DFT results

With PBEsol, we obtain for the band of the wag of NH2 bonded to Si (mixed with the Si-N stretch of NH2 bonded to Si; the lower in wavenumber of 2 such; one mode per cell) at the reacting site after the step N-H* + MoO2Cl2 → N-MoO2Cl* + HCl on NH$_{2}$/H-terminated Si(100)-(2×1) (one of each per dimer, all NH$_{2}$ on the same side of the dimer row) (A$_{cell}$ = 1.2 nm²) (remark: not checked against measurements; the product may have lower forms) an IR band intensity per simulation cell (electric field along the surface normal) of 47 km/mol.
With rev-vdW-DF2, we obtain for the band of the wag of NH2 bonded to Hf and Si (the higher in wavenumber of 2 such; one mode per cell) at the reacting site after the step N-H* + HfCl4 → N-HfCl3* + HCl on α-cristobalite SiO$_{2}$(101) at a coverage of 4.9 NH$_{2}$ nm⁻² (A$_{cell}$ = 1.6 nm²) (remark: not checked against measurements; one of several forms of this termination; the product may have lower forms) an IR band intensity per simulation cell (electric field along the surface normal) of 33 km/mol.